crystal & symmetry & case & functional & remark & result \\
\hline
wurtzite GaN & P63mc & Sb on Ga's site, net spin 0 μB at charge +2 and 1 μB at charge +1 & HISS & such values missed their lab check & vertical absorption energy for exciting an electron from the defect at charge +1 to the conduction band 1.97 eV; Eem for hole capture at q = +1 (vertical, if radiative) 2.08 eV \\
free pair of neutral potassium and zinc atoms & - & lowest state found, E(AB) − E(A) − E(B) & scalar-relativistic LDA & not checked against measurements & energy relative to the separated atoms at R = 1.8 Å 4.960 eV; energy relative to the separated atoms at R = 2 Å 2.918 eV; energy relative to the separated atoms at R = 2.2 Å 1.657 eV; energy relative to the separated atoms at R = 2.4 Å 0.842 eV; energy relative to the separated atoms at R = 2.6 Å 0.347 eV; energy relative to the separated atoms at R = 2.8 Å 0.058 eV \\
TiN & Fm-3m, cubic & Ti-site Cr at the energy barrier top for 1/2[1-10] shear on (110) & r2SCAN & - & net atomic charge of Cr from Bader analysis, site nearest the fault plane 1.32 e; distance between chromium and its closest atom, for Cr on the site nearest the fault plane 1.988 Å; net atomic charge of Cr from Bader analysis, far from the fault 1.56 e; shortest bond length of Cr in the bulk-like region away from the fault 2.088 Å; ΔV_rel at a site remote from the fault plane -1.0 Å³ \\
the aqueous cleavage of the Si-O bond of Si(OH)2-O in the ring Si(OH)2O(Si(OH)2O) (a cluster model of strained SiO2) by F⁻ & - & 3 further explicit waters, etchant at 1 mol/L, associative path & B3LYP-D4/C-PCM & this method missed its lab check & Gibbs free energy at 25 °C of the upper point relative to the lower point (points taken from the ωB97M-V barrier) 17.0 kJ mol⁻¹ \\
Ru(0001), with a full layer of H in fcc hollows & - & surface Ru atom (bonded to 3 H and 9 Ru, and to I of the adsorbate; 0.1 Å above the adsorbate-free surface's top heavy atom; one of 3 alike) beside reacted SiI4 (split into I3Si (on Ru) and I (on Ru)), coverage 0.99 per nm² & RPBE ΔSCF on r²SCAN+rVV10 geometries & its lab check passed, but had no case like this; other products may be lower & Ru 3d5/2 BE (vs. EF, one-point calibration to experiment) 279.81 eV; ΔEB(Ru 3d5/2) relative to the substrate line -0.19 eV \\
zinc blende AlN with Sc on 45.8% of the cation sites & - & stress-free, one quasi-random Al26Sc22N48 cell & r²SCAN+rVV10 & - & average AIM (Bader) charge of Al 2.48 e; average AIM (Bader) charge of Sc 1.86 e; average AIM (Bader) charge of N -2.20 e \\
pristine, atomically flat Rh(310) surface of fcc Rh & - & 1×1 lateral periodicity & r2SCAN & - & surface interlayer relaxation Δd12/d0 (negative for contraction) -9.2 % \\
gas-phase dissociative ionization e⁻ + BCl(NMe2)2 → B(NMe2)2⁺ + Cl + 2 e⁻ & - & - & B2GP-PLYP-D3(BJ)//ωB97X-D3(BJ) & not checked against measurements & thermodynamic threshold energy at 0 K 10.00 eV \\
reactant complex of the gas-phase oxidative addition Ru(chd)(CO)2 + HI → RuH(chd)I(CO)2 & - & singlet; chd: 1,3-cyclohexadiene & ωB97M-V//ωB97X-D3(BJ) & not checked against measurements & relative enthalpy ΔH at 298 K (isolated reactants taken as zero) -65.1 kJ mol⁻¹ \\
Si(001)-(2×1):H & - & reaction SiH4(g) + H* → SiH3* + H2(g) (exchange with a surface group; the molecule's Si atom gives one of its own H atoms to the leaving group, and takes the surface's) at a surface Si atom, surface cell area 2.36 nm² & transition-state theory on ωB97M-V//r²SCAN+rVV10 with a CCSD(T) cluster correction & not checked against measurements & log10(rate/s⁻¹) per free site from the gas at 1 Torr, 400 °C -12.4; log10(rate/s⁻¹) per free site from the gas at 1 Torr, 600 °C -8.2; log10(rate/s⁻¹) per free site from the gas at 1 Torr, 800 °C -5.5; log10(rate/s⁻¹) per free site from the gas at 1 Torr, 1000 °C -3.6; log10 k (s⁻¹) for barrier crossing from the adsorbed state, 400 °C -5.3 \\
free pair of neutral gallium and arsenic atoms & - & lowest state found, E(AB) − E(A) − E(B) & scalar-relativistic PBE0 & not checked against measurements & energy relative to the separated atoms at R = 0.25 Å 10391.1 eV; energy relative to the separated atoms at R = 0.3 Å 6843.2 eV; energy relative to the separated atoms at R = 0.35 Å 4509.6 eV; energy relative to the separated atoms at R = 0.4 Å 3098.0 eV; energy relative to the separated atoms at R = 0.45 Å 2220.5 eV; energy relative to the separated atoms at R = 0.5 Å 1621.0 eV \\
MnP-type NiSi & - & (001) surface orientation, in-plane transport direction orthogonal to [010], no grain boundaries, purely diffuse surface scattering & r²SCAN + a Boltzmann size-effect model & not checked against measurements; its bulk resistivity comes from a calculation that missed its lab check & electrical resistivity as a 5 nm thin film at 295 K 13.7 uOhm cm; electrical resistivity as a 10 nm thin film at 295 K 11.5 uOhm cm; electrical resistivity as a 20 nm thin film at 295 K 10.1 uOhm cm \\